Computed values

Within r2SCAN-L, Hf substituting for W in Ta2WN3 (P3) (1 in 6) (remark: doubtful: it includes the strain energy of another functional's geometry) is found to have a ΔE_sub of -4.68 eV.
Within OFR2, Au on the vanadium site in C15 TaV2 (Fd-3m) (site fraction 1/16) (remark: doubtful: it includes the strain energy of another functional's geometry) is found to have a ΔE_sub of -0.96 eV.
Pt on the Ta site in A15 Ta3Au (site fraction 1/24) was studied in r2SCAN+rVV10, where its ΔE_sub equals -0.91 eV.
Within DFT-r2SCAN, Co on the Li site in rhombohedral LiMgH3 (R-3) (site fraction 1/8) is found to have a ΔE_sub of 1.51 eV.
Pt on the Co site in CsCl-type cobalt monoaluminide (site fraction 1/16) was studied in MS-PBEl (remark: doubtful: it includes the strain energy of another functional's geometry), where its ΔE_sub equals -0.51 eV.
Within DFT-PBEsol, Hf on the Ca site (next to 4 As and 6 Pt) in orthorhombic CaPtAs (Pmc21) (site fraction 1/8) is found to have a ΔE_sub of 0.79 eV.
Ga on the Si site (site 2 of 3) in rhombohedral MoNi2Si3 (R3m) (site fraction 1/12) was studied in DFT-r2SCAN, where its ΔE_sub equals -0.07 eV.
Si on the Al site in hexagonal HfTiPd4Al2 (P-6m2) (site fraction 1/8) was studied in PET-OMat-S (machine-learned potential), where its ΔE_sub equals 0.27 eV.
Mo on the In site (site 1 of 3) in rhombohedral In7Te10 (R32) (site fraction 1/14) was studied in rVV10 (remark: doubtful: it includes the strain energy of another functional's geometry), where its ΔE_sub equals 2.99 eV.
Within DFT-PBEsol, S on the N site (site 3 of 3) in hexagonal Nb2Mo3N5 (P-6m2) (site fraction 1/20) is found to have a ΔE_sub of 1.26 eV.
Within DFT-PBEsol, Au on the Pd site in monoclinic PdCu4 (C2/m) (site fraction 1/6) is found to have a ΔE_sub of 0.23 eV.
P substituting for B in CrB4 (Immm) (1 in 24) was studied in DFT-r2SCAN, where its ΔE_sub equals 1.67 eV.
Cd on the In site (site 1 of 2) in trigonal In2Al4N5As (P3m1) (site fraction 1/6) was studied in optB86b-vdW (remark: doubtful: it includes the strain energy of another functional's geometry), where its ΔE_sub equals 0.37 eV.
Within HSE06+D3(BJ), K substituting for V (9-fold site) in beta-V2O5 (P21/m) (1 in 8) (remark: doubtful: it includes the strain energy of another functional's geometry) is found to have a ΔE_sub of 7.91 eV.
Ta on the Cr site in cubic FrCrN2 (Fd-3m) (site fraction 1/8) was studied in r2SCAN+rVV10, where its ΔE_sub equals -1.58 eV.
Within r2SCAN+rVV10, Ga on the Ti site in triclinic SnTiO3 (P-1) (site fraction 1/6) is found to have a ΔE_sub of 4.82 eV.
Within r2SCAN+rVV10, Pd on the Ag site in orthorhombic Cs4Au3Ag (Pmm2) (site fraction 1/4) (remark: doubtful: it includes the strain energy of another functional's geometry) is found to have a ΔE_sub of 0.37 eV.
Bi on the Zr site in orthorhombic zirconium pentatelluride (ZrTe5) (Cmcm) (site fraction 1/6) was studied in rVV10 (remark: doubtful), where its ΔE_sub equals 3.36 eV.
In on the Sn site in tetragonal RhSn2 (I4/mcm) (site fraction 1/16) was studied in r2SCAN+rVV10+SOC (remark: doubtful: it includes the strain energy of another functional's geometry), where its ΔE_sub equals -0.09 eV.
Na on the Mg site in orthorhombic MgCd2ZnTe4 (Pmm2) (site fraction 1/4) was studied in DFT-HSE06 (remark: doubtful: it includes the strain energy of another functional's geometry), where its ΔE_sub equals 1.65 eV.
Within DFT-r2SCAN, Pd substituting for P in Ag3PSe4 (Pmn21) (1 in 4) is found to have a ΔE_sub of 1.38 eV.
La substituting for Ba in Ba2Zn6Sn3 (P31m) (1 in 6) was studied in optB88-vdW (remark: doubtful: it includes the strain energy of another functional's geometry), where its ΔE_sub equals 0.04 eV.
Li on the Ag site (5-fold site) in trigonal disilver hydrogen phosphate (Ag2HPO4) (P3112) (site fraction 1/6) was studied in DFT-HSE06 (remark: doubtful: it includes the strain energy of another functional's geometry), where its ΔE_sub equals -3.37 eV.
Si on the Ga site (next to 4 N) in hexagonal Ga3N2As (P63mc) (site fraction 1/24) was studied in PET-OMat-S (machine-learned potential), where its ΔE_sub equals 0.33 eV.